harmonic transition-state theory on rev-vdW-DF2 predicts that the reaction N2H4* → 2 NH2* on Mo(110) precovered with 3.6 Br per nm² (1.12 nm² cell) (remark: this method missed its lab check on clean surfaces' barriers) has a log10 of the forward rate constant in s⁻¹ (200 °C) of 10.8, a log10 of the forward rate constant in s⁻¹ (300 °C) of 11.2, a log10 of the forward rate constant in s⁻¹ (400 °C) of 11.6 and a log10 of the backward rate constant in s⁻¹ (300 °C, per site at unit coverages) of -12.2.